| formula | symmetry | system | functional | remark | result |
|---|---|---|---|---|---|
| LaNiCuSi2(100) surface | I-4m2 | thickness t = 8.2 Å | HISS | - | WF 3.94 eV |
| K2CdSbH(010) surface | P21/m | thickness t = 9.6 Å | r²SCAN | - | surface energy γ 0.34 J/m² |
| ZrTi2N3 | C2/m | - | WC | - | heat of formation -2.12 eV/atom |
| P4N3Cl11 | R3 | oxygen dopant on a nitrogen site, site fraction 1/6 | GGA-PBEsol | - | energy of substitution -0.94 eV |
| La2AgSi2 | P4/mbm | neutral boron interstitial, 30-atom simulation cell, with respect to the elemental phases | r²SCAN+SOC | doubtful: it includes the strain energy of another functional's geometry | formation energy 0.58 eV |
| La2CoAlO6 | R-3 | (11-20) surface, 5.4 Å film | HISS | - | net magnetization 0.40 μB/atom |
| LaCuHf2N4 | Cmcm | - | r²SCAN | - | effective mass of electrons 0.59 m_e |
| CaNbO4 | P-1 | - | GGA-PBEsol | doubtful | effective mass of electrons 2.29 m_e |
| FeCo2Ni2 | R3m | - | GGA-PBEsol | - | volume 10.5 A^3/atom |
| Hf3Zr3In8 | Amm2 | - | PET-MAD-S 1.6 (machine-learned potential) | - | VRH shear modulus G 46.36 GPa; VRH-averaged elastic modulus E 116.8 GPa; max. Γ phonon freq. (computed cell) 209.8 1/cm; energy relative to the composition-weighted average of Hf3In4 and Zr3In4 in their P4/mbm forms 0.533 meV/atom; VRH Poisson's ratio 0.259; speed of sound (longitudinal, polycrystalline) 4.037 km/s |
| δ-Pd2Al3 | - | silver dopant on a palladium site, site fraction 1/18 | r²SCAN | - | energy of substitution 1.88 eV |
| MoCrC2 | P-3m1 | neutral Cr vacancy (site 2 of 2), 32-atom cell | r²SCAN+rVV10 | - | electronic density of states near the Fermi level (within about 0.4 eV) 0.508 states/eV per atom |
| TiTaC2 | P4/mmm | neutral carbon monovacancy (next to 2 Ta and 4 Ti), 32-atom simulation cell, with respect to the elemental phases | PET-OMAD-S (machine-learned potential) | - | formation energy 0.87 eV |
| Sc2InN3 | Pmmm | neutral indium monovacancy, simulation box of 24 atoms | GGA-PBEsol | doubtful: the moment doesn't fit the electron count, so bands are partly filled on this k-mesh | total spin moment per cell 2.121 μ_B; maximum spin magnetic moment on a single atom 0.360 μ_B |
| B2 FeSi(110) surface | - | thickness t = 13.5 Å | HSE | doubtful: it includes the strain energy of another functional's geometry | surface energy γ 2.14 J/m² |
| In8As3Sb5 | Cm | sulfur dopant on an arsenic site (site 2 of 3), site fraction 1/9 | HSE | doubtful | energy of substitution 0.02 eV |